First-principles data

compound, space group, system, functional, result
iron indium selenide (FeIn₂Se₄), "I4̄2m, tetragonal", -, r2SCAN+rVV10, first moment of the normalized iron partial phonon density of states 174 cm-1; first moment of the normalized indium partial phonon density of states 124 cm-1; first moment of the normalized selenium partial phonon density of states 144 cm-1
LiB₆C, "Amm2, orthorhombic", at 300 K, r2SCAN, frequency ω at which the normalized cumulative κL of 100 nm grains reaches 50% 208 cm-1; frequency ω at which the normalized cumulative κL of 100 nm grains reaches 90% 482 cm-1